Computed values

With derived from HSE06, and from the study of self-trapping (r2SCAN, with the carrier's self-interaction removed), with any spin-orbit correction, we obtain for Mg3 N4 W1 [Pmn2$_{1}$, #31] a theoretical bandgap with any SOC correction, minus the depth of the electron polaron level of 3.77 eV.

Calculations on Ga11 Ni1 Se30 [P1, #1] with r2SCAN+rVV10 yield a maximum on-site magnetic moment of 1.42 μ_B, a saturation magnetization of 0.00 T and an E(lowest non-FM order) − E(FM) of -5 meV per magnetic atom.

With r²SCAN, we obtain for C4 Nb5 [I4/m, #87] a theoretical bandgap of 0.00 eV.

Calculations on the (011) surface of alpha-SrCN2 [Pnma] with r2SCAN+rVV10 yield a specific surface energy of 0.54 J/m².